Crystal, Case, Method, Remark, Anion relaxation energy (E_relaxed − E_neutral geometry) [eV]
gaseous Nb(O)Me2, name: dimethyloxoniobium, ωB97M-V//ωB97X-D3(BJ), a ground state's spin is unsure, -0.19
gaseous MnCp(OH), name: (cyclopentadienyl)(hydroxo)manganese, ωB97M-V//ωB97X-D3(BJ), -, -0.18
gaseous MoMeF4, name: tetrafluoro(methyl)molybdenum, ωB97M-V//ωB97X-D3(BJ), -, -0.83
gaseous Mo(acac), name: (acetylacetonato)molybdenum, ωB97M-V//ωB97X-D3(BJ), a ground state's spin is unsure; spin-contaminated, -0.31
gaseous HfCl, name: hafnium monochloride, ωB97M-V//ωB97X-D3(BJ), "not a one-electron transition, so may not be a spectrum's first strong band", -0.09
gaseous SnCl3(NEt2), name: trichloro(diethylamido)tin, ωB97M-V//ωB97X-D3(BJ), -, -1.43
gaseous NbF2Cl2, name: dichlorodifluoroniobium, ωB97M-V//ωB97X-D3(BJ), a ground state's spin is unsure, -0.65
gaseous Mn(MeCp)(CO), name: carbonyl(methylcyclopentadienyl)manganese, ωB97M-V//ωB97X-D3(BJ), spin-contaminated, -0.15